Computed values

Task: estimate the r²SCAN+U result for the CuIrO2(10-12) surface (space group P63/mmc).
Answer: electron work function 5.50 eV

Task: estimate the DFT (r2SCAN) result for the LaCo2Al3(120) surface (space group Cmcm).
Answer: electron work function 3.66 eV

Task: estimate the DFT (r2SCAN) result for the beta′-CuZn(110) surface.
Answer: electron work function 4.78 eV

Task: estimate the DFT-PBEsol result for the W2Co3Ge(10-12) surface (space group P63/mmc) (no spin).
Answer: electron work function 4.48 eV

Q: What does DFT (r2SCAN) give for the Ni8Zn2N3(010) surface (space group Cmmm) (no spin)?
A: The electron work function is 4.96 eV.

Q: What does DFT (r2SCAN) give for the HfBe2C2(01-11) surface (space group P-3m1)?
A: The electron work function is 3.65 eV.

Q: What does DFT (r2SCAN) give for the Cr3Ru2Ge2(001) surface (space group P4/mmm)?
A: The electron work function is 5.00 eV.

Task: estimate the DFT (r2SCAN) result for the NbO-type WN(310) surface.
Answer: electron work function 4.18 eV
When WN (phase not stated) is measured, the work function is 5 eV.

Q: What does DFT (r2SCAN) give for the ScPt2Al(111) surface (space group Fm-3m)?
A: The electron work function is 4.62 eV.

Task: estimate the DFT (r2SCAN) result for the (101) surface of FeGa (space group Pnma).
Answer: electron work function 4.19 eV

Task: estimate the DFT (r2SCAN) result for the (112) surface of Mn2FeAl (space group Pmma).
Answer: electron work function 4.54 eV

Task: estimate the r²SCAN+rVV10 result for the Cs2PtGe3(10-10) surface (space group P-62m).
Answer: electron work function 2.58 eV